Relaxed structures from a DFT study of Y on Zr's site in HfZrO4 (P-1)

They can include metastable forms and reference structures, such as a clean host or a free molecule. Learned potentials proposed many of the starting structures, and made any amorphous part.

A periodic cell (Hf12O48YZr11, charge +1), relaxed in r2SCAN with forces of up to 0.29 eV/Å left:
72
Lattice="-6.0065 5.1987 -5.2178 -6.0416 -5.2094 -5.2139 -3.3502 0.0228 10.493" pbc="T T T"
O -8.489 -0.993 -7.043
Y -10.341 0.126 -6.691
Hf -7.347 -2.432 -6.291
Hf -7.242 2.858 -6.262
O -8.786 1.445 -5.65
O -10.996 -1.373 -5.215
O -6.222 -3.959 -5.107
O -6.192 1.268 -5.088
O -11.439 1.381 -5.048
O -8.075 -1.792 -4.386
O -8.14 3.491 -4.402
O -8.726 0.862 -4.27
Hf -9.835 -2.81 -4.1
Hf -9.95 2.558 -4.086
Zr -6.823 -0.276 -3.768
Zr -12.039 -0.23 -3.684
O -5.326 -1.354 -2.719
O -10.414 -1.311 -2.662
O -5.408 3.781 -2.732
O -5.932 -3.802 -2.528
O -5.848 1.307 -2.486
O -10.754 1.375 -2.464
O -7.699 -0.78 -1.895
O -2.564 -1.018 -1.809
O -12.747 -0.868 -1.783
O -7.641 4.356 -1.742
Zr -14.469 0.245 -1.464
Zr -4.236 0.233 -1.499
Zr -9.437 0.152 -1.346
Hf -6.519 -2.365 -1.107
Hf -6.497 2.794 -1.059
O -8.232 -3.399 -0.789
O -8.221 1.737 -0.835
O -3.017 1.681 -0.756
O -4.906 -1.276 -0.106
O -10.06 -1.271 -0.017
O -5.38 1.266 0.122
O -10.511 1.291 0.196
O -12.404 -1.661 0.837
O -7.266 -1.646 0.764
O -7.261 3.498 0.827
Hf -8.931 -2.799 1.147
Hf -8.952 2.424 1.129
Zr -6.079 -0.158 1.539
Zr -0.921 -0.196 1.545
Zr -11.179 -0.209 1.639
O -7.777 0.922 1.832
O -2.663 0.863 1.833
O -7.718 -4.261 1.856
O -12.784 1.045 1.959
O -4.493 -1.285 2.544
O -9.524 -1.341 2.55
O -9.547 3.882 2.553
O -10.061 -3.854 2.787
O -10.052 1.396 2.82
O -4.954 1.404 2.756
O -6.774 -0.884 3.435
Zr -3.354 0.26 3.749
Zr -8.47 0.233 3.752
Hf -5.581 -2.35 4.2
Hf -5.583 2.823 4.191
O -7.243 -3.486 4.492
O -7.261 1.742 4.476
O -9.121 -1.272 5.162
O -4.018 -1.258 5.151
O -9.113 3.94 5.157
O -4.473 1.307 5.395
O -6.358 -1.655 6.025
Hf -8.033 -2.821 6.379
Hf -8.018 2.403 6.383
Zr -5.136 -0.208 6.793
O -6.83 0.931 7.122
